Computed values

We ran rev-vdW-DF2 on CF$_{2}$C(O)CC(CF$_{3}$)O on the (111) surface of copper and found that its sum of net atomic Bader charges over the adsorbate is -1.32 e, its adsorption-induced work function shift Δφ for a surface area of 1.41 nm² per adsorbate is 0.64 eV and its highest harmonic vibrational frequency of the adsorbate is 1419 1/cm.
When diffusion of the As interstitial or interstitialcy along the Σ5 (001) twist grain boundary in diamond-cubic Si (charge state 0) is calculated with DFT-PBEsol (remark: not checked against measurements), the E$_{m}$ along [310] is 1.74 eV, the E$_{m}$ along [$\bar{1}$30] is 1.74 eV, the migration barrier along the easiest direction, referenced to bulk is 1.50 eV and the migration barrier in the easiest direction minus the bulk's, plus the segregation energy is -0.25 eV.
When the TaF5 + AlCl2 → TaF4 + AlCl2F reaction with all species adsorbed on Al-terminated Al3Ta(110) is calculated with rev-vdW-DF2 (remark: this method puts whole depositions too far uphill), the Δ$_{r}$E for separately adsorbed species is -0.85 eV.
When bis(cyclopentadienyl)cobalt adsorbed on a full inhibitor layer of acetic acid (bound by AcOH + OH* → C2H3O2* + H2O; 3.4 per nm²) on OH-terminated amorphous SiO$_{2}$ (4.1 OH nm⁻²) (slab cell with a surface area of 1.45 nm²) is calculated with rev-vdW-DF2//r2SCAN+rVV10 (remark: not checked against measurements; one patch of a glass that a learned potential made; the slab has a lower form), the molecular ΔE$_{ads}$ (negative for binding) is -0.54 eV.